Formula	Space group	Case	Functional	Remark	Result	lab value
bromellite (BeO)	-	-	DFT (PBEsol)	-	mean high-frequency relative permittivity 3.122	electronic permittivity 2.95 (wurtzite)
wurtzite BP	-	under biaxial strain of +2% in the (0001) plane	PBEsol+D3(BJ)	-	mean high-frequency relative permittivity 9.287	unstrained BP (F-43m): electronic permittivity 7.8 (300 K)
thallium bismuth bromide (TlBiBr4)	Cmmm	-	DFT (PBEsol)	doubtful	mean high-frequency relative permittivity 5.159; long-wavelength refractive index n_∞ averaged over polarisation directions 2.271	-
cubic Na3SbSe4	-	under biaxial strain of -2.4% in the (001) plane	DFT (PBE)	doubtful	mean high-frequency relative permittivity 6.241; long-wavelength refractive index n_∞ averaged over polarisation directions 2.498	-